First-principles data

| Crystal | Space group | Method | Result |
|---|---|---|---|
| tetragonal IrNiPb4 | P4/mmm | DFT-PBEsol | density of electronic states g(E) within roughly 0.2 eV on either side of the Fermi level 0.461 states/eV per atom; shear modulus (VRH average) 23.80 GPa; Young's modulus (Voigt–Reuss–Hill average) 65.25 GPa; second-order elastic constant C11 115.7 GPa; second-order elastic constant C12 77.43 GPa; second-order elastic constant C13 58.43 GPa |
| trigonal Lu2C | P-3m1 | LDA+SOC | density of electronic states g(E) within roughly 0.2 eV on either side of the Fermi level 0.831 states/eV per atom; average Fermi velocity 2.213 10⁵ m/s |